1. free-standing (111) slab of polar orthorhombic (Pca21) Hf₀.₅Zr₀.₅O₂ with 10 cation layers, P along c, Hf and Zr ordered on alternate planes, F⁻ adsorption on the positive side and F-for-O substitution on the negative side, 1 of each per 45 Å²: r2SCAN on r2SCAN+rVV10 geometries (remark: not checked against measurements) surface energy per unit area (mean of both faces, relative to the crystal and free HF and H2O at 0 K) 0.83 J/m², E − E_ref (ref.: bulk monoclinic P21/c with isolated HF and H₂O at 0 K) 172.6 meV per cation, relative energy of the parent bulk polymorph, referenced to bulk monoclinic P21/c 54.6 meV per cation, ΔE per added surface charge pair vs. the bare slab (HF consumed, H₂O released, ΔE < 0 is favorable) -4.103 eV, vacuum level on the side the polarization points toward minus that on the opposite side 0.83 eV
2. In replacing Hf near the interface of an amorphous HfO₂ layer on amorphous InGaZnO₄, 0.4 Å from interface 1 in a-HfO₂, coordinated by 6 O: hybrid DFT (HSE06) (remark: one site in one model; includes a wider rearrangement of the stack; involves a charge at which the stack's own anions bond to each other; not converged with the cell's size; this method missed its lab check) spacing of the (q/q−1) and (q+1/q) charge transition levels, U_eff = ε(q/q−1) − ε(q+1/q), at q = 0 -0.84 eV
3. non-crystalline In–Ga–Zn oxide with [In]:[Ga]:[Zn] = 1:1:2, O atom (neighbours Ga at 1.85 Å (which has 5 O), In at 2.10 Å (5 O), In at 2.15 Å (6 O), Zn at 2.38 Å (5 O)), sample 5, generated by quenching, no defect introduced, smeared by 1 eV, energy axis anchored to the peak position measured for ZnO: LAK with a full core hole on r2SCAN geometries (remark: not checked against measurements; a learned potential made the glass) oxygen K-edge photoabsorption cross section at peak 1 of 3 0.87 Mb, O K-edge XAS peak cross-section (peak 2 of 3) 1.15 Mb, O K-edge XAS peak height (absolute cross section, 3rd of 3 peaks) 0.73 Mb
4. NiAl (nickel monoaluminide) (space group Pm-3m, No. 221), vacancy-mediated calcium diffusion, substituting for Al, as a complex with a vacant Al site: DFT (r2SCAN) (remark: this method missed its lab check) activation energy of diffusion at a fixed vacancy concentration 1.74 eV
5. near-interfacial N_Si defect with H incorporated in Si₃N₄-on-Si(001), 9.0 angstroms inside the silicon from interface 2: HISS (remark: one site in one model; the passivant doesn't stay bonded at the defect; not checked against measurements) ΔE_rxn for passivation (ref. molecular H₂, E_F at Si midgap, neg. = exothermic) -0.81 eV
6. O vacancy near the amorphous HfO₂/amorphous In₂O₃ interface, d = 0.6 Å from interface 1 into a-In₂O₃, first shell 1 Hf / 2 In: TASK (remark: one site in one model; one charge is only metastable; the glass itself may hold the carrier; a lower state of another sort isn't counted; a lower structure may be missing; the same calculation in HSE06 missed its lab check) (+2/+1) charge transition level above the VBM of amorphous In₂O₃ 2.03 eV
7. gaseous Si(GeH3)Cl3, name: trichloro(germyl)silane: G0W0@ωB97X-D3(BJ)//ωB97X-D3(BJ) (remark: not checked against measurements) vertical ionization energy from occupied level 10 (counted from the HOMO, degenerate levels as one) 25.4 eV, vertical ionization energy from occupied level 11 (counted from the HOMO, degenerate levels as one) 26.5 eV
8. 4H-SiC(0001) passivated by one OH per top Si atom, reaction O-H* + ZnEt2 → O-ZnEt* + C2H6 (first ligand exchange), A_cell = 0.98 nm²: r2SCAN+rVV10 (remark: on the hexagonally stacked one of this polytype's two terraces) saddle-point distance R(H···C) of the bond formed in the reaction 1.41 angstrom, saddle-point distance R(Zn···O) of the bond formed in the reaction 2.86 angstrom, TS bond length of the scissile O-H bond 1.23 angstrom, TS bond length of the scissile Zn-C bond 2.12 angstrom, lower bound on the magnitude of the unstable-mode frequency at the transition state 1002 cm⁻¹
9. aqueous-phase Si–H scission by OH⁻ in the Si(SiH₃)₃-H cluster model of Si, associative alternative to the lowest reaction path identified, at 1 M etchant with 6 more explicit waters: ωB97M-V/C-PCM//B3LYP-D4 (remark: this method missed its lab check) free energy of activation ΔG_act (25 °C, max. rise from reactants or any prior minimum) 84.4 kJ/mol
10. bixbyite indium(III) oxide, nitrogen–nitrogen defect pair (N_O–N_O), charge +2, spin 1, about C2 symmetry, nucleus: O with 4 In at 2.13 to 2.25 Å, 3.5 Å from the atom with the most spin, mean of 2 alike: DD-PBE0 on HSE06 geometries ¹⁷O hyperfine coupling (A_xx + A_yy + A_zz)/3 -2.39 MHz, anisotropic ¹⁷O hyperfine coupling constant b (A∥ = a + 2b) -0.97 MHz, ¹⁷O quadrupole coupling constant 1.77 MHz, spin-up minus spin-down electron count in the atom's Voronoi cell 0.011 electrons
11. non-crystalline In–Ga–Zn oxide with [In]:[Ga]:[Zn] = 2:3:1, Zn atom (bonded to 4 O; 3.26 Å from the defect) at an O vacancy holding one H (charge +1; as H on metal; the missing O was bonded to 2 Ga and 1 Zn; nearest metals Ga at 1.7 Å, Ga at 1.7 Å, Zn at 2.6 Å, Ga at 3.5 Å and Zn at 3.5 Å): DFT (r2SCAN) (remark: such values missed their lab check; a learned potential made the glass; includes a lasting rearrangement of the glass; the sign means little, as η is near 1) ⁶⁷Zn NQCC (C_Q) 29.5 MHz, electric-field-gradient (EFG) asymmetry η 0.91
12. hexagonal lanthana, zirconium–nitrogen defect pair (Zr_La–N_O), q = 0 e, 4-fold O site, local C_3v symmetry: HSE06 at r2SCAN's lattice d(N–Zr) at the defect 1.952 angstrom
13. atomic sulfur incorporated interstitially just below the Si-terminated (011) facet of IrSi, lattice setting b < a < c, 1.3 × 10¹⁴ S atoms/cm², most stable site at depth ≤ 2.15 Å: rev-vdW-DF2 (remark: metastable, as a structure with a displaced host atom lies over 1 eV lower) frequency ν of the softest of the three localized S modes with the host held fixed 369 cm⁻¹, middle of three vibrational eigenfrequencies with only the S atom free to move 419 cm⁻¹, wavenumber ν̃ of the highest of three localised sulfur vibrations in a static lattice 438 cm⁻¹
14. zinc-blende InP (space group F-43m), Se on P's site next to a vacancy of In, charge -1, spin 1/2, about Cs symmetry, nucleus: In with 4 P at 2.54 to 2.57 Å, 2.55 Å from the atom with the most spin, mean of 2 alike: DD-PBE0 on HSE06 geometries (remark: the isotropic part lacks core polarization) ¹¹⁵In isotropic hyperfine constant -90.6 MHz, ¹¹⁵In dipolar hyperfine coupling T (A∥ = A_iso + 2T) -2.25 MHz
15. ferroelectric orthorhombic hafnia, titanium–silicon defect pair (Ti_Hf–Si_Hf), charge -3, spin 3/2, about C1 symmetry, nucleus: Si with 3 O at 1.67 to 1.70 Å, part of the defect, 3.24 Å from the atom with the most spin: r2SCAN on HSE06 geometries (remark: a state with opposed spins is lower; the ground state is unsure; the electron may be partly the host's own; the isotropic part lacks core polarization) Fermi-contact hyperfine coupling a for silicon-29 -539 MHz, ²⁹Si dipolar hyperfine coupling T (A∥ = a_iso + 2T) -19.8 MHz
16. GaAs (gallium(III) arsenide), vacancy–carbon defect pair (V_As–C_As), charge +1, spin 1/2, about Cs symmetry, nucleus: C with 4 Ga at 1.98 to 2.08 Å, part of the defect, 6.28 Å from the atom with the most spin: hybrid DFT (HSE06) (remark: this charge is never the stable one) ¹³C hyperfine tensor eigenvalue with the smallest absolute value 0.84 MHz, middle principal component of the carbon-13 HFC tensor (ordered by magnitude) 0.99 MHz, largest-magnitude principal value of the ¹³C hyperfine tensor 1.78 MHz, core polarisation term of the ¹³C isotropic HFCC -0.04 MHz
17. gaseous SbCl2(SH), name: dichloro(sulfanyl)antimony: binary-encounter-Bethe (BEB) theory on Hartree-Fock orbitals with an ωB97M-V threshold (remark: not checked against measurements) total electron-impact ionization cross section Q_ion(12 eV) 0.570 Å²
18. polar orthorhombic (Pca21) ZrO2 with Lu on 6.25% of the cation sites and compensating vacancies on 1.56% of the O sites, (111) film at -2% biaxial strain, one quasi-random Zr30Lu2O63 cell, uniform polarization reversal with the polar and spacer layers swapping roles: HSE06 on r2SCAN+rVV10 geometries calculated E_gap (at the transition state) 5.13 eV
19. single Sn_Si substitutional defect in the first atomic layer of C54-TiSi₂(131) with mixed Si/Ti termination, a < b < c setting: rev-vdW-DF2 vertical position of Sn above the clean surface's outermost atoms 0.63 angstrom, distance of Sn from the ideal lattice position 0.65 angstrom, shortest d(Sn–Ti) 2.76 angstrom, shortest d(Sn–Si) 2.79 angstrom, Sn Bader charge -0.33 e, maximum atomic displacement d_max in the host 0.14 angstrom
20. elementary step CNH₂* → CNH* + H* on D0₂₃-type ZrAl₃(110) with Al termination: harmonic transition-state theory on optB88-vdW//rev-vdW-DF2 (remark: the same calculation in rev-vdW-DF2 missed its lab check on barriers) lg(k_fwd/s⁻¹) at 200 °C 2.7, lg(k_fwd/s⁻¹) at 300 °C 4.5, lg(k_fwd/s⁻¹) at 400 °C 5.7, log10 of the backward rate constant in site⁻¹ s⁻¹ at 300 °C and unit coverages 3.8
21. Rh (rhodium metal) (space group Fm-3m, No. 225), copper atoms randomly occupying rhodium lattice sites, N_defects/N_sites = 5.8/100: DFT (PBEsol) d_min(Cu–Cu) 2.59 angstrom, d_min(Cu–Rh) 2.64 angstrom, d_min(Rh–Rh) 2.63 angstrom
22. Mo on Si's site near the interface of amorphous SiO2 on monolayer MoS2, 5.3 Å into the amorphous SiO2 from interface 2, at a site bonded to 4 O: TASK (remark: one site in one model; the same calculation in HSE06 missed its lab check) trap level E_t(+1/0) measured from E_V of the MoS₂ monolayer 0.59 eV
23. monoclinic ZrO2 (space group P21/c), Si on Zr's site next to interstitial O, charge +1, spin 1/2, about C1 symmetry, nucleus: Zr with 8 O at 2.04 to 2.71 Å, 2.71 Å from the atom with the most spin: DD-PBE0 on HSE06 geometries ⁹¹Zr nuclear quadrupole coupling constant (NQCC) -59.3 MHz, spin-up minus spin-down electron count in the atom's Voronoi cell -0.003 electrons
24. a free-standing (001) film of 6 cation layers cut from monoclinic (P21/c) ZrO2, 2×1 cell, bare, doped with 2 Sm for Zr and 1 O vacancy per 54 Å² cell, dopants in the second cation layer: one-shot HSE06 on r2SCAN+rVV10 orbitals and geometries (remark: not checked against measurements; includes a lasting rearrangement of the host; the k-mesh can miss a band edge; 4f levels left out) ionisation potential of the dopant-side surface 8.34 eV, ionization energy at the surface far from the dopants 8.87 eV, E_vac − E_CBM at the surface near the dopants 2.97 eV, χ (surface far from the dopants) 3.50 eV, calculated E_gap (counting any surface states) 5.37 eV
25. exchange reaction SiF₃CH₃(g) + Al(CH₃)₃(g) → SiF₂(CH₃)₂(g) + Al(CH₃)₂F(g): PW6B95-D3(BJ)//ωB97X-D3(BJ) (remark: not checked against measurements) enthalpic barrier at 298 K from infinitely separated reactants along the singlet reaction path 41.6 kJ/mol
26. a-ZrO₂/a-Al₂O₃ stack, Al atom (bonded to 4 O at 1.76 to 1.95 Å and 1 Zr at 3.20 Å; 1.8 Å from the defect's centre; 1.0 Å into the amorphous Al2O3 from the interface) at an O vacancy (charge +1; spin moment 1 μB; 0.5 Å into the amorphous Al2O3 from the interface) in a stack: PBEsol ΔSCF on HSE06 geometries (remark: atoms' shifts narrowly missed their lab check; one small model of the interface; the mean of any spin-split line; includes a move of the unpaired electrons, which photoemission may not show; the frozen core made Al's shifts 12% off in test molecules) Al 2p binding energy shift relative to the average inside the defect-free amorphous Al₂O₃ -0.70 eV
27. TaN (tantalum mononitride) (space group P-6m2, No. 187), vacancy-mediated cadmium diffusion, substituting for Ta, as a complex with a vacant Ta site: PBEsol on r2SCAN geometries (remark: not checked against measurements; activation energies built on it missed their lab check) in-plane migration barrier, (001) plane 3.59 eV, E_m (3D), upper bound 4.27 eV, highest saddle-point energy for solute jumps, relative to the most stable solute–vacancy pair 1.56 eV
28. *Co(CO)₃ → *Co(CO)₂ + *CO on the Si-terminated (111) facet of CoSi₂: harmonic transition-state theory on rev-vdW-DF2 (remark: this method missed its lab check on barriers; the barrier may be far too high, as the top wasn't joined to the reactant; no saddle, as the path falls straight to the products) lg(k_fwd/s⁻¹) at 200 °C 7.7, lg(k_fwd/s⁻¹) at 300 °C 8.5, lg(k_fwd/s⁻¹) at 400 °C 9.1, log10 of the backward rate constant in site⁻¹ s⁻¹ at 300 °C and unit coverages -0.3
29. ZrO₂:(La,Ta) in the polar Pca2₁ phase, on 6.25% and 6.25% of cation sites respectively, biaxially strained (0%) (001) film, single Zr₂₈La₂Ta₂O₆₄ SQS, coherent polarization reversal, O-crossing path through Pbcm (cation planes traversed): DFT-LDA (remark: not checked against measurements) polarization reversal barrier 124.9 meV per formula unit, reaction energy of polarization switching, E_final − E_initial, without dopant rearrangement -0.7 meV per formula unit, half the switched polarization along c 67.7 μC/cm2
30. Ir(100) + 13.6 Br/nm² (adsorbed on the bare surface), 1.18 nm² slab cell: r2SCAN+rVV10 (remark: a rebuilt layer, which a real surface needn't reach) Bader charge before modification (mean), lifted surface Ir bonded to 6 added Br -0.06 e, post-modification mean Bader charge, lifted surface Ir bonded to 6 added Br 0.67 e
31. gas-phase protolysis TaH3Cp2 + HI → TaH3CpI + CpH: ωB97M-V on a saddle from the learned potential OrbMol-v2 (remark: not checked against measurements; DFT didn't confirm this saddle) transition-state energy without ZPE or thermal corrections vs. the free reactants (singlet route, step 1 of 2) 111.2 kJ/mol, transition-state energy without ZPE or thermal corrections vs. the free reactants (singlet route, step 2 of 2) 134.6 kJ/mol
32. amorphous In-Ga-Zn oxide (In:Ga:Zn = 3:2:1), metal atom (of those within 4 Å) whose 1s level changes most at an O vacancy (charge +2): r2SCAN ΔSCF (remark: not checked against measurements; a learned potential made the glass; without the cell's charged background, about 0.2 eV higher per unit of positive charge; most sites include a lasting rearrangement of the glass) Zn 2p XPS binding-energy shift from the element's average in the defect-free film (mean over 9 Zn-occupied sites) 0.54 eV, minimum Zn 2p core-level binding-energy shift over 9 Zn sites (relative to the Zn mean in the defect-free film) -0.03 eV, Zn 2p BE shift vs. the defect-free film's Zn mean (highest of 9 sites occupied by Zn) 1.34 eV, mean Zn 2p core-level binding-energy shift over the 4 sites bonded to 3 O (relative to the Zn mean in the defect-free film) 0.77 eV, mean Zn 2p core-level binding-energy shift over the 4 sites bonded to 4 O (relative to the Zn mean in the defect-free film) 0.41 eV